r²SCAN gives LiTiPtIn (space group F-43m) (temperature: 600, carriers: holes, doping: 19) a μ$_{h}$ (AMSET, 600 K, second-best axis) of 11 cm²/Vs, a relative contribution of polar optical phonons to hole scattering in the pure crystal at 600 K of 88 %, a 1/τ$_{POP}$ (holes, pure crystal, 600 K) of 81.6 per ps, an AMSET-calculated mobility at 600 K for a hole concentration of 10¹⁹ cm⁻³ of 10 cm²/Vs, an AMSET-predicted p-type electrical conductivity at a carrier density of 10¹⁹ cm⁻³ and T = 600 K of 16 S/cm and a p-type PF_max (AMSET, best axis, 600 K) of 85.0 μW/(cm K²). r²SCAN gives Ba$_{2}$AuP (space group Fm$\bar{3}$m, #225) (temperature: 600, carriers: holes, doping: 19) a μ$_{h}$ (AMSET, 600 K, second-best axis) of 33 cm²/Vs, a relative contribution of polar optical phonons to hole scattering in the pure crystal at 600 K of 93 %, a 1/τ$_{POP}$ (holes, pure crystal, 600 K) of 114.5 per ps, an AMSET-calculated mobility at 600 K for a hole concentration of 10¹⁹ cm⁻³ of 30 cm²/Vs, an AMSET-predicted p-type electrical conductivity at a carrier density of 10¹⁹ cm⁻³ and T = 600 K of 48 S/cm and a p-type PF_max (AMSET, best axis, 600 K) of 71.7 μW/(cm K²). r²SCAN gives Ca$_{6}$Sn$_{2}$NF (space group Fm$\bar{3}$m, #225) (temperature: 600, carriers: holes, doping: 19) a μ$_{h}$ (AMSET, 600 K, second-best axis) of 137 cm²/Vs, a relative contribution of polar optical phonons to hole scattering in the pure crystal at 600 K of 98 %, a 1/τ$_{POP}$ (holes, pure crystal, 600 K) of 68.2 per ps, an AMSET-calculated mobility at 600 K for a hole concentration of 10¹⁹ cm⁻³ of 113 cm²/Vs, an AMSET-predicted p-type electrical conductivity at a carrier density of 10¹⁹ cm⁻³ and T = 600 K of 184 S/cm and a p-type PF_max (AMSET, best axis, 600 K) of 14.3 μW/(cm K²). r²SCAN predicts that ordered RuGe$_{0.5}$Si$_{0.5}$ (space group P2$_{1}$, #4) (temperature: 600, carriers: holes, doping: 19) has a μ$_{h}$ (AMSET, 600 K, second-best axis) of 21 cm²/Vs, a relative contribution of polar optical phonons to hole scattering in the pure crystal at 600 K of 91 %, a 1/τ$_{POP}$ (holes, pure crystal, 600 K) of 34.0 per ps, an AMSET-calculated mobility at 600 K for a hole concentration of 10¹⁹ cm⁻³ of 21 cm²/Vs, an AMSET-predicted p-type electrical conductivity at a carrier density of 10¹⁹ cm⁻³ and T = 600 K of 1779 S/cm and a p-type PF_max (AMSET, best axis, 600 K) of 97.5 μW/(cm K²).